First-principles data

isolated tin adatom supported on monolayer hexagonal BN, unreacted with the surface by rev-vdW-DF2 (remark: the same calculation in r2SCAN+rVV10 missed its lab check; the program warned about an electronic state) -> Eb = E_slab + E_atom − E_slab+atom 0.52 eV
a-In-Zn-O (cation ratio In:Zn = 5:1), In atom (bonded to 5 O; 3.84 Å from the defect) at interstitial H (charge -1; as H on metal; nearest metals In at 1.8 Å, In at 1.9 Å, In at 3.0 Å, In at 3.5 Å and Zn at 3.6 Å) by HSE06 on r2SCAN geometries (remark: such values missed their lab check, which had only other elements; a learned potential made the glass; usually not the lowest form at this charge; the sign means little, as η is near 1) -> ¹¹⁵In quadrupolar coupling constant C_Q 215 MHz
c-In2O3, Si in an interstitial position, charge +4, no free-carrier scattering, 1e20 defects/cm³ by PBEsol (partly with r2SCAN force constants) + T-matrix and Boltzmann transport (remark: the same calculation in r2SCAN missed its lab check on dopants that give free carriers; the defect's scattering is probably a little low) -> 300 K lattice thermal conductivity with phonon MFPs boundary-limited to 20 nm 2.72 W/(m·K), 300 K lattice thermal conductivity with phonon MFPs boundary-limited to 100 nm 3.89 W/(m·K), 300 K lattice thermal conductivity with phonon MFPs boundary-limited to 1000 nm 6.09 W/(m·K)
the aqueous cleavage of the Si-Si bond of SiF3-SiH2F (a cluster model of silicon) by OH⁻, 3 further explicit waters, etchant at 1 mol/L, an alternative to the lowest path found, associative path by ωB97M-V/C-PCM//B3LYP-D4 (remark: this method missed its lab check; rough, as a constrained structure stands in for a saddle) -> largest free energy barrier at 25 °C measured from the reactants or any preceding minimum 78.9 kJ mol⁻¹